Within r²SCAN+rVV10 with HSE06 band edges, AgCuS(100) (Cmcm) covered by La3TaO7(110) (Cmcm) is found to have a valence offset (film less substrate) of -1.52 eV and a conduction offset (film less substrate) of 2.28 eV.
Within r²SCAN+rVV10, CaZrO3(100) (Pnma) with a Ti2AlC(0001) (P63/mmc) overlayer (remark: this method failed a lab check: work of separation) is found to have a work of separation of 2.58 J/m².